DFT (r2SCAN) run on monoclinic Pt4CoRuCu8 (P2/m) finished: calculated Eg = 0.00 eV
hybrid DFT (HSE06) run on rhombohedral Mg3Zn4STe6 (R3m) finished: calculated Eg = 2.32 eV
HISS run on triclinic Sc4AsTeSe3 (P1), Cm ordering finished: calculated Eg = 0.00 eV
HSE12s run on rhombohedral KBa2O6I (R-3), uniaxial strain ∥ [11-20]: +0.8% (remark: doubtful: the cells may differ in a second way, such as a distortion that only some of them made, so their differences needn't come from the stated change) finished: calculated Eg = 5.14 eV